organosilicate glass (SiCOH) with 25% of its bridges as Si-CH₂-Si (Si₃₂C₁₆O₄₈H₃₂ model), reaction Si-C + NH3 → Si-NH2 + H-C of one molecule with one Si-C bond, mean of representative bonds, n = 3 by r²SCAN+rVV10 (remark: this method missed its lab check on reaction energies; the glass is a bond-switching model) → E(product) − E(empty glass) − E(free molecule) 0.20 eV
a-Si₃N₄ surface bearing 4.3 NH₂ groups and 4.3 NH groups per nm², reaction N-H* + MoO2Cl2 → N-MoO2Cl* + HCl at a full inhibitor layer of hexafluoroacetylacetone (enol) (bound by Hhfac + NH2* → C5HO2F6* + NH3; 1.7 per nm²), less one molecule per cell,, 1.16 nm² surface unit cell by HSE06-D3(BJ)//r²SCAN+rVV10 (remark: not checked against measurements; its edge-sharing tetrahedra may be unusually reactive; one patch of a glass that a learned potential made; the slab has a lower form) → reaction energy to the fully separated products, referenced to the separated reactants -0.41 eV
bare Cu(111), reaction C4H9S* + H2O → BuSH + OH* at a full inhibitor layer of butanethiol (bound by BuSH → C4H9S* + ½ H2; 6.1 per nm²), 1.48 nm² cell by optB88-vdW//r²SCAN+rVV10 (remark: r2SCAN+rVV10 missed its lab check on layers' densities and losses) → reaction energy from the separated reactants to the adsorbed products 0.78 eV, reaction energy to the fully separated products, referenced to the separated reactants 1.76 eV, reaction energy from the separated reactants to the separated products, with the surface annealed 1.52 eV, energy cost of desorbing the volatile by-product 0.98 eV
CH₃C(CH₂)(CH₃)N* → CH₃C(CH₃)N* + CH₂* on Mo(321) by optB88-vdW//rev-vdW-DF2 (remark: not checked against measurements) → reaction energy E_rxn, non-interacting separate adsorbates 0.27 eV
amorphous SiO₂ with 4.1 OH per 100 Å² of surface, reaction [C2H3O2]* + RuCp2 → C5H5* + [C2H3O2]Ru(C5H5) (RuCp2 = bis(cyclopentadienyl)ruthenium) at a full inhibitor layer of acetic acid (bound by AcOH + OH* → C2H3O2* + H2O; 3.4 per nm²), 1.45 nm² surface unit cell by HSE06-D3(BJ)//r²SCAN+rVV10 (remark: not checked against measurements; one patch of a glass that a learned potential made; the separated products may be too high; the slab has a lower form) → reaction energy to the fully separated products, referenced to the separated reactants 2.71 eV
scission of SiClF₃* into SiF₃* and Cl* on the (011) face of IrSi terminated by Si (axes b < a < c) by rev-vdW-DF2 (remark: not checked against measurements) → reaction energy E_rxn, non-interacting separate adsorbates -1.50 eV
CH₂CCHC* → CH₂C* + CHC* on Ir(111) by optB88-vdW//rev-vdW-DF2 (remark: not checked against measurements) → reaction energy E_rxn, non-interacting separate adsorbates 0.32 eV
clean Ru(0001) surface, reaction Mo(MeCp)(CO)2(NO) → Mo(MeCp)(CO)2* + NO* (Mo(MeCp)(CO)2(NO) = dicarbonyl(methylcyclopentadienyl)(nitrosyl)molybdenum), 1.01 nm² surface unit cell by RPBE//r²SCAN+rVV10 (remark: not checked against measurements) → reaction energy from the separated reactants to the adsorbed products -1.16 eV
reaction Al(acac)(CH3)2* → Al(acac)(CH3)* + CH3* on Al/Sc-terminated Al3Sc(111), acac: acetylacetonate by optB88-vdW//rev-vdW-DF2 (remark: this method puts whole depositions too far uphill) → reaction energy E_rxn, non-interacting separate adsorbates 0.00 eV
bare W(110), reaction [C4H10O3P]* + MoCl5 → Cl* + [C4H10O3P]MoCl4* at a full inhibitor layer of butylphosphonic acid (bound by BuPO3H2 → PC4H10O3* + ½ H2; 5.4 per nm²), less one molecule per cell,, 1.48 nm² cell by optB88-vdW//r²SCAN+rVV10 (remark: not checked against measurements; the reference layer relaxed to a lower form) → reaction energy from the separated reactants to the adsorbed products -2.66 eV
the reaction SiH3Cl* → SiH2Cl* + H* on Si-terminated CoSi2(111) by r²SCAN+rVV10//rev-vdW-DF2 (remark: not checked against measurements) → reaction energy E_rxn, non-interacting separate adsorbates -1.31 eV
amorphous Al₂O₃ with 7.2 OH per 100 Å² of surface, reaction Mo(CO)6 → Mo(CO)5* + CO at a full inhibitor layer of aniline (bound by aniline + OH* → C6H6N* + H2O; 4.5 per nm²), less one molecule per cell,, 1.11 nm² surface unit cell by r²SCAN+rVV10 (remark: not checked against measurements; one patch of a glass that a learned potential made; the slab has a lower form) → reaction energy from the separated reactants to the adsorbed products 1.82 eV, reaction energy to the fully separated products, referenced to the separated reactants 1.99 eV